PBEsol gives perovskite SrTiO3 ((111) film clamped to the lattice of SrIrO3, space group Cc, pseudocubic axes a ≤ b ≤ c) (remark: the same calculation in r2SCAN+rVV10 missed its lab check; functionals disagree on how polar it is; the cell is polar, so this may be a frozen ferroelectric's response; its symmetry isn't settled; r2SCAN+rVV10 missed a lab check of how strain shifts anatase's soft mode; omits the quantum motion that keeps real SrTiO3 non-polar) a soft-mode frequency along the a axis of 31 1/cm, a wavenumber of the soft transverse optical phonon polarised along b of 27 1/cm, a soft-mode frequency ω<sub>s</sub> in the c direction of 27 1/cm, a fraction of the a-axis ionic permittivity due to the soft mode of 0.23, a soft-mode fraction of the ionic dielectric constant along b of 0.49 and a relative contribution of the soft mode to the lattice dielectric constant along c of 0.49.
r2SCAN+rVV10 gives perovskite SrTiO<sub>3</sub> with 1 Zn_Ti and 2 Ta_Ti substitutions in 4 formula units (most favorable arrangement found, cell and ions relaxed, space group P1, referred to pseudo-cubic axes a ≤ b ≤ c) (remark: this method missed its lab check; functionals disagree on whether it's polar; the cell is polar, so this may be a frozen ferroelectric's response; omits the quantum motion that keeps real SrTiO3 non-polar) a soft-mode frequency along the a axis of 22 1/cm, a wavenumber of the soft transverse optical phonon polarised along b of 22 1/cm, a soft-mode frequency ω<sub>s</sub> in the c direction of 22 1/cm, a fraction of the a-axis ionic permittivity due to the soft mode of 0.89, a soft-mode fraction of the ionic dielectric constant along b of 0.10 and a relative contribution of the soft mode to the lattice dielectric constant along c of 0.71.